[DFT (PBEsol)] a-SiO2 terminated by OH at an areal density of 4.1 nm⁻², band of the Hf-Cl stretch of Cl bonded to Hf (mixed with the torsion of OH bonded to Si; one mode per cell) at the reacting site after the step O-H* + HfCl4 → O-HfCl3* + HCl, 1.5 nm² supercell (remark: one small patch, and a learned potential made the glass; the product may have lower forms): mean length of the stretching bonds = 2.300 Å
[r2SCAN with HSE06 band edges] Dy2O3 (dysprosium(III) oxide) (Ia-3), substitutional N impurity at the O site (N_O) (remark: the host's gap may be too narrow; this method missed its lab check; 4f levels left out): transition level above valence band (+3/+2) = 1.12 eV, transition level below conduction band (+3/+2) = 4.33 eV, transition level above valence band (+2/0) = 1.60 eV, transition level below conduction band (+2/0) = 3.85 eV, transition level above valence band (0/-1) = 2.45 eV, transition level below conduction band (0/-1) = 3.01 eV
[DFT (r2SCAN)] oxygen interstitial (O_i) in amorphous In-Ga oxide with In:Ga = 1:5, site geometry at q = 0: peroxide, O(1)–Ga 1.88 Å, O(1)–In 2.13 Å, O(2)–Ga 1.96, 1.98 Å (remark: a learned potential made the glass; not checked against measurements, and a related check on crystals missed; the RPA puts such levels lower in energy; one site in one model): transition level below conduction band (0/-2) = 1.09 eV
[RPBE-D3//r2SCAN+rVV10] InMe3 adsorbed on bare Ge(100), with buckled dimers (p(2×2)), coverage 0.78 per nm², reacted: split into InC2H6 (on Ge) and CH3 (on Ge), 1 In-C bond opened (remark: the same calculation in r2SCAN+rVV10 missed its lab check): reactive adsorption energy from the gas (negative if exothermic) = -1.95 eV
[DFT (r2SCAN)] monoclinic hafnium dioxide, substitutional As impurity at the O site (As_O), O site with 4 Hf ligands, mean bond length 2.20 Å, net spin moment 0 μB when the charge is +3 and 1 μB when it is +2, metastable geometry at charge +2 (remark: it has rearranged away from the named sites; one charge is never the lowest (negative U); such energies were too low in their lab check): vertical photoionization energy (electron release from charge +2) = 3.49 eV
[DFT (r2SCAN)] a-InGaZnO4, 11 O atoms (those within 4 Å of the defect) at an O vacancy holding one H (charge +1; as H on metal; the missing O was bonded to 3 In and 1 Zn; nearest metals Zn at 1.9 Å, In at 2.0 Å, In at 2.4 Å, In at 2.4 Å and Ga at 3.5 Å) (remark: not checked against measurements; a learned potential made the glass; without the cell's charged background, about 0.2 eV higher per unit of positive charge): mean initial-state O 1s binding-energy shift (relative to the same atoms without the defect) = 0.22 eV
[B2GP-PLYP-D3(BJ)//ωB97X-D3(BJ)] splitting of a free SeOCl2 molecule into neutral SeOCl and Cl fragments (remark: not checked against measurements): bond dissociation energy at 0 K = 2.17 eV
[ωB97M-V/SMD//B3LYP-D4] H3O⁺-mediated Si–N bond hydrolysis in Si(OH)3–NHBH2 (SiBN cluster model) in aqueous solution, 3 additional explicit H₂O, etchant at 1 mol L⁻¹, associative reaction path (remark: this method missed its lab check; probably too high, as the hydronium must stay beside the bond): Gibbs energy of the reactant complex relative to the separated reactants (25 °C) = 29.2 kJ/mol, Gibbs energy of the first transition state relative to the separated reactants (Si-O forms, 25 °C) = 91.2 kJ/mol, Gibbs energy of the intermediate relative to the separated reactants (adduct, 25 °C) = 70.6 kJ/mol, Gibbs energy of the second transition state relative to the separated reactants (Si-N breaks and 2 H transfers, 25 °C) = 70.7 kJ/mol, Gibbs energy of the product complex relative to the separated reactants (25 °C) = -0.9 kJ/mol